Calculated properties

formula; symmetry; theory; result
intermetallic Mg2PdAg; Fm-3m; GGA-PBEsol; "phonon-limited resistivity at 300 K along the best direction 4.18 μΩ cm; ratio of the highest to the lowest resistivity by direction 1.00; phonon-limited resistivity at 77 K by Ziman's formula 0.82 μΩ cm; rise of the phonon-limited resistivity with temperature at 300 K 0.35 % per K; Drude lifetime of the electrons at 300 K 17.6 fs; plasma energy in PBEsol 8.16 eV"
intermetallic Li2Ag5In; I4/mmm; GGA-PBEsol; "phonon-limited resistivity at 300 K along the best direction 5.19 μΩ cm; ratio of the highest to the lowest resistivity by direction 1.19; phonon-limited resistivity at 77 K by Ziman's formula 1.06 μΩ cm; rise of the phonon-limited resistivity with temperature at 300 K 0.36 % per K; Drude lifetime of the electrons at 300 K 18.5 fs; plasma energy in PBEsol 6.74 eV"
intermetallic Ba3Ir4Pb4; I-43m; GGA-PBEsol; "phonon-limited resistivity at 300 K along the best direction 106.04 μΩ cm; ratio of the highest to the lowest resistivity by direction 1.00; phonon-limited resistivity at 77 K by Ziman's formula 22.74 μΩ cm; rise of the phonon-limited resistivity with temperature at 300 K 0.34 % per K; Drude lifetime of the electrons at 300 K 7.0 fs; plasma energy in PBEsol 2.57 eV"
intermetallic MgAl; P4/nmm; GGA-PBEsol; "phonon-limited resistivity at 300 K along the best direction 4.17 μΩ cm; ratio of the highest to the lowest resistivity by direction 1.47; phonon-limited resistivity at 77 K by Ziman's formula 0.68 μΩ cm; rise of the phonon-limited resistivity with temperature at 300 K 0.369 % per K; Drude lifetime of the electrons at 300 K 11.5 fs; plasma energy in PBEsol 9.55 eV"
rock salt NbC; -; GGA-PBEsol; "phonon-limited resistivity at 300 K along the best direction 17.60 μΩ cm; ratio of the highest to the lowest resistivity by direction 1.00; resistivity at 300 K of a square wire 8 nm wide 22.7 μΩ cm"
KCo2As2; I4/mmm; GGA-PBEsol; "phonon-limited resistivity at 300 K along the best direction 17.40 μΩ cm; ratio of the highest to the lowest resistivity by direction 4.61; phonon-limited resistivity at 77 K by Ziman's formula 3.67 μΩ cm; rise of the phonon-limited resistivity with temperature at 300 K 0.36 % per K; Drude lifetime of the electrons at 300 K 20.6 fs; plasma energy in PBEsol 3.18 eV"
Ac2Ir2I (actinium iridium iodide); P63/mmc; r²SCAN; phonon-limited resistivity at 300 K along the best direction 125.41 μΩ cm
Pt2TeSe; R3m; r²SCAN; "phonon-limited resistivity at 300 K along the best direction 13.09 μΩ cm; ratio of the highest to the lowest resistivity by direction 2.35; phonon-limited resistivity at 77 K by Ziman's formula in r2SCAN 3.08 μΩ cm; rise of the phonon-limited resistivity with temperature at 300 K in r2SCAN 0.35 % per K; Drude lifetime of the electrons at 300 K in r2SCAN 9.7 fs; plasma energy in r2SCAN 5.58 eV"
intermetallic Sr2Mg3Ga5; C222; r²SCAN; "phonon-limited resistivity at 300 K along the best direction 17.37 μΩ cm; ratio of the highest to the lowest resistivity by direction 1.27; phonon-limited resistivity at 77 K by Ziman's formula in r2SCAN 3.16 μΩ cm; rise of the phonon-limited resistivity with temperature at 300 K in r2SCAN 0.359 % per K; Drude lifetime of the electrons at 300 K in r2SCAN 17.1 fs; plasma energy in r2SCAN 3.88 eV"
ScAg2; I4/mmm; GGA-PBEsol; "phonon-limited resistivity at 300 K along the best direction 9.01 μΩ cm; ratio of the highest to the lowest resistivity by direction 1.09; phonon-limited resistivity at 77 K by Ziman's formula 1.55 μΩ cm; rise of the phonon-limited resistivity with temperature at 300 K 0.36 % per K; Drude lifetime of the electrons at 300 K 27.6 fs; plasma energy in PBEsol 4.37 eV"
Th2Ag; I4/mcm; r²SCAN; "phonon-limited resistivity at 300 K along the best direction 38.98 μΩ cm; ratio of the highest to the lowest resistivity by direction 1.89; phonon-limited resistivity at 77 K by Ziman's formula in r2SCAN 12.95 μΩ cm; rise of the phonon-limited resistivity with temperature at 300 K in r2SCAN 0.34 % per K; Drude lifetime of the electrons at 300 K in r2SCAN 5.1 fs; plasma energy in r2SCAN 4.11 eV"
KPd3HgS2 (potassium palladium mercury sulfide); R-3m; GGA-PBEsol; "phonon-limited resistivity at 300 K along the best direction 5.58 μΩ cm; ratio of the highest to the lowest resistivity by direction 82.21; resistivity at 300 K of a square wire 8 nm wide 12.3 μΩ cm"
intermetallic CaZn2; Imma; r²SCAN; phonon-limited resistivity at 300 K along the best direction 18.04 μΩ cm
cubic perovskite BaMoO3; Pm-3m; GGA-PBEsol; "phonon-limited resistivity at 300 K along the best direction 9.08 μΩ cm; ratio of the highest to the lowest resistivity by direction 1.00; resistivity at 300 K of a square wire 8 nm wide 16.0 μΩ cm"
CeNi4Si (cerium nickel silicide); Cmmm; GGA-PBEsol; "phonon-limited resistivity at 300 K along the best direction 16.13 μΩ cm; ratio of the highest to the lowest resistivity by direction 1.75; phonon-limited resistivity at 77 K by Ziman's formula 3.05 μΩ cm; rise of the phonon-limited resistivity with temperature at 300 K 0.37 % per K; Drude lifetime of the electrons at 300 K 19.0 fs; plasma energy in PBEsol 3.50 eV"
ZrTi2O (zirconium titanium oxide); Cmmm; GGA-PBEsol; "phonon-limited resistivity at 300 K along the best direction 23.96 μΩ cm; ratio of the highest to the lowest resistivity by direction 1.45; phonon-limited resistivity at 77 K by Ziman's formula 2.65 μΩ cm; rise of the phonon-limited resistivity with temperature at 300 K 0.40 % per K; Drude lifetime of the electrons at 300 K 12.8 fs; plasma energy in PBEsol 3.69 eV"
Zr6CoSb2; P-62m; GGA-PBEsol; "phonon-limited resistivity at 300 K along the best direction 24.20 μΩ cm; ratio of the highest to the lowest resistivity by direction 4.25; phonon-limited resistivity at 77 K by Ziman's formula 8.16 μΩ cm; rise of the phonon-limited resistivity with temperature at 300 K 0.36 % per K; Drude lifetime of the electrons at 300 K 9.6 fs; plasma energy in PBEsol 3.21 eV"
intermetallic PtAuSn2; P-3m1; r²SCAN; "phonon-limited resistivity at 300 K along the best direction 16.84 μΩ cm; ratio of the highest to the lowest resistivity by direction 1.77; phonon-limited resistivity at 77 K by Ziman's formula in r2SCAN 4.41 μΩ cm; rise of the phonon-limited resistivity with temperature at 300 K in r2SCAN 0.34 % per K; Drude lifetime of the electrons at 300 K in r2SCAN 6.0 fs; plasma energy in r2SCAN 6.44 eV"
intermetallic Ta2CrRu; Fm-3m; GGA-PBEsol; "phonon-limited resistivity at 300 K along the best direction 8.90 μΩ cm; ratio of the highest to the lowest resistivity by direction 1.00; phonon-limited resistivity at 77 K by Ziman's formula 1.05 μΩ cm; rise of the phonon-limited resistivity with temperature at 300 K 0.38 % per K; Drude lifetime of the electrons at 300 K 36.1 fs; plasma energy in PBEsol 3.90 eV"
intermetallic Mg2Rh; I4/mmm; r²SCAN; "phonon-limited resistivity at 300 K along the best direction 4.96 μΩ cm; ratio of the highest to the lowest resistivity by direction 1.40; phonon-limited resistivity at 77 K by Ziman's formula in r2SCAN 0.94 μΩ cm; rise of the phonon-limited resistivity with temperature at 300 K in r2SCAN 0.371 % per K; Drude lifetime of the electrons at 300 K in r2SCAN 25.8 fs; plasma energy in r2SCAN 5.56 eV"
BaNi2Ge (barium nickel germanide); Pmmn; GGA-PBEsol; "phonon-limited resistivity at 300 K along the best direction 13.74 μΩ cm; ratio of the highest to the lowest resistivity by direction 10.61; phonon-limited resistivity at 77 K by Ziman's formula 4.15 μΩ cm; rise of the phonon-limited resistivity with temperature at 300 K 0.352 % per K; Drude lifetime of the electrons at 300 K 18.5 fs; plasma energy in PBEsol 3.45 eV"
BiThPo; I4/mmm; GGA-PBEsol; "phonon-limited resistivity at 300 K along the best direction 23.77 μΩ cm; ratio of the highest to the lowest resistivity by direction 6.34; phonon-limited resistivity at 77 K by Ziman's formula 7.25 μΩ cm; rise of the phonon-limited resistivity with temperature at 300 K 0.34 % per K; Drude lifetime of the electrons at 300 K 12.9 fs; plasma energy in PBEsol 3.39 eV"
Zr2CS MAX phase; P63/mmc; GGA-PBEsol; "phonon-limited resistivity at 300 K along the best direction 11.23 μΩ cm; ratio of the highest to the lowest resistivity by direction 1.77; phonon-limited resistivity at 77 K by Ziman's formula 1.02 μΩ cm; rise of the phonon-limited resistivity with temperature at 300 K 0.44 % per K; Drude lifetime of the electrons at 300 K 33.4 fs; plasma energy in PBEsol 3.34 eV"
intermetallic LaGaAl; P-6m2; GGA-PBEsol; "phonon-limited resistivity at 300 K along the best direction 35.88 μΩ cm; ratio of the highest to the lowest resistivity by direction 2.29; resistivity at 300 K of a square wire 8 nm wide 51.8 μΩ cm"
SrPdH (strontium palladium hydride); P4/mmm; GGA-PBEsol; "phonon-limited resistivity at 300 K along the best direction 5.33 μΩ cm; ratio of the highest to the lowest resistivity by direction 2.46; phonon-limited resistivity at 77 K by Ziman's formula 1.43 μΩ cm; rise of the phonon-limited resistivity with temperature at 300 K 0.502 % per K; Drude lifetime of the electrons at 300 K 17.7 fs; plasma energy in PBEsol 5.60 eV"
intermetallic AuTl2; I4/mcm; r²SCAN; phonon-limited resistivity at 300 K along the best direction 41.64 μΩ cm
BeNb2BP; P-6m2; GGA-PBEsol; "phonon-limited resistivity at 300 K along the best direction 21.66 μΩ cm; ratio of the highest to the lowest resistivity by direction 1.54; phonon-limited resistivity at 77 K by Ziman's formula 2.04 μΩ cm; rise of the phonon-limited resistivity with temperature at 300 K 0.45 % per K; Drude lifetime of the electrons at 300 K 31.5 fs; plasma energy in PBEsol 2.35 eV"
YTcSi; P4/nmm; GGA-PBEsol; "phonon-limited resistivity at 300 K along the best direction 41.01 μΩ cm; ratio of the highest to the lowest resistivity by direction 3.74; phonon-limited resistivity at 77 K by Ziman's formula 8.71 μΩ cm; rise of the phonon-limited resistivity with temperature at 300 K 0.37 % per K; Drude lifetime of the electrons at 300 K 10.1 fs; plasma energy in PBEsol 2.99 eV"
intermetallic YNi3Be2; P6/mmm; GGA-PBEsol; "phonon-limited resistivity at 300 K along the best direction 6.75 μΩ cm; ratio of the highest to the lowest resistivity by direction 2.73; phonon-limited resistivity at 77 K by Ziman's formula 1.40 μΩ cm; rise of the phonon-limited resistivity with temperature at 300 K 0.41 % per K; Drude lifetime of the electrons at 300 K 17.9 fs; plasma energy in PBEsol 4.84 eV"
intermetallic Li2PtIn; F-43m; GGA-PBEsol; "phonon-limited resistivity at 300 K along the best direction 8.85 μΩ cm; ratio of the highest to the lowest resistivity by direction 1.00; resistivity at 300 K of a square wire 8 nm wide 22.0 μΩ cm"
Zr6PdSb2 (zirconium palladium antimonide); P-62m; r²SCAN; "phonon-limited resistivity at 300 K along the best direction 21.92 μΩ cm; ratio of the highest to the lowest resistivity by direction 6.05; phonon-limited resistivity at 77 K by Ziman's formula in r2SCAN 8.29 μΩ cm; rise of the phonon-limited resistivity with temperature at 300 K in r2SCAN 0.356 % per K; Drude lifetime of the electrons at 300 K in r2SCAN 9.6 fs; plasma energy in r2SCAN 3.22 eV"
CaPtSi (calcium platinum silicide); I41md; GGA-PBEsol; "phonon-limited resistivity at 300 K along the best direction 62.25 μΩ cm; ratio of the highest to the lowest resistivity by direction 1.01; phonon-limited resistivity at 77 K by Ziman's formula 9.75 μΩ cm; rise of the phonon-limited resistivity with temperature at 300 K 0.37 % per K; Drude lifetime of the electrons at 300 K 8.3 fs; plasma energy in PBEsol 3.07 eV"